First-principles data

Crystal; Space group; Theory; Maximum spin magnetic moment on a single atom [Bohr magnetons]
CuLiMnO3; C2/m; PBE+U; 3.800
Sr4Co6SO16; Fmm2; DFT (r2SCAN); 2.850
CdF5V; Cmcm; DFT (r2SCAN); 1.860
FeMg2Mo2O8; Cmce; DFT (r2SCAN); 3.670